DFT results

RPBE ΔSCF on r²SCAN+rVV10 geometries run on (111) surface of iridium with 25% of its fcc hollows occupied by oxygen in a 2×2 superstructure, Sn atom (in ClSn; bonded to Cl, and to 3 Ir of the surface) of reacted SnCl4 (split into ClSn (on Ir) and 3 × Cl (on Ir)), surface coverage 0.98 nm⁻² (remark: its lab check passed, but had no case like this; its calibration, in a metal, may not carry over; other products may be lower) finished: Sn 3d5/2 core-level binding energy relative to E_F (calibrated against one experimental peak) = 485.56 eV